Calculations on the HfI$_4$ adsorption complex on an amorphous SiO$_2$ surface carrying Si-CH$_3$ groups (4.1 groups/nm²) (coverage 0.69 per nm², intact) with rev-vdW-DF2//r²SCAN+rVV10 (remark: not checked against measurements; one small patch, and a learned potential made the glass; at best metastable, as a reacted form is lower in r2SCAN+rVV10) yield an adsorption energy (negative if bound) of -0.66 eV.

Calculations on WF6 adsorbed on hydroxylated α-Al2O3(0001), with 15.3 bridging OH per nm² (coverage 0.73 per nm², intact) with ωB97M-V//r²SCAN+rVV10 (remark: not checked against measurements; a bond of the surface opens) yield an adsorption energy (negative if bound) of -0.78 eV.

With HSE06-D3//r²SCAN+rVV10, we obtain for acetic acid adsorbed on Si(111), with one Cl on each top Si atom (coverage 0.87 per nm², intact) (remark: not checked against measurements) an adsorption energy (negative if bound) of -0.24 eV.

With RPA+rSE@PBEsol//r²SCAN+rVV10, we obtain for RuO4 adsorbed on fluorinated monoclinic HfO2(-111), with 18.3 F per nm² (coverage 0.76 per nm², intact) (remark: not checked against measurements; the surface is metastable, as it has a lower form; a bond of the surface opens) an adsorption energy (negative if bound) of -0.67 eV.

Calculations on Sn(NMe2)4 adsorbed on AlN(0001), with NH2 on three in four of the top Al atoms and NH3 on the rest (coverage 1.00 per nm², intact) with r²SCAN+rVV10 (remark: not checked against measurements; the slab has an unscreened polarization field) yield an adsorption energy (negative if bound) of -0.75 eV.

Calculations on CO adsorbed on Ru(0001) with RPBE//rev-vdW-DF2 (remark: the same calculation in rev-vdW-DF2 missed its lab check) yield an adsorption energy (negative if bound) of -1.65 eV and a formation energy (against CH4(g), H2O(g) and H2(g)) of 1.07 eV.

With RPA+rSE@PBEsol//r²SCAN+rVV10, we obtain for MoO2Cl2 adsorbed on hydroxylated anatase TiO2(001), with 4.7 terminal OH per nm² (coverage 0.78 per nm², intact) (remark: not checked against measurements; distant slab atoms move, so it may depend on the cell's size; the real surface's reconstruction is left out) an adsorption energy (negative if bound) of -1.79 eV.

With r²SCAN+rVV10//rev-vdW-DF2, we obtain for O3 adsorbed on Ir(111) precovered with 1.9 (MeCp) per nm² (1.61 nm² cell) (remark: the same calculation in rev-vdW-DF2 missed its lab check on clean surfaces; includes a transfer of charge that depends on the cell, and is probably overstated; an adsorbed state may be short-lived; only a state on top of the layer, and a chemisorbed one may have been missed; it may split as it lands) an adsorption energy (negative if bound) of -1.00 eV.

Calculations on MeSH adsorbed on Si0.5Ge0.5(100)-(2×1), with one H on each dimer atom (coverage 0.82 per nm², intact) with RPBE-D3//r²SCAN+rVV10 (remark: not checked against measurements; one random arrangement of the alloy) yield an adsorption energy (negative if bound) of -0.24 eV.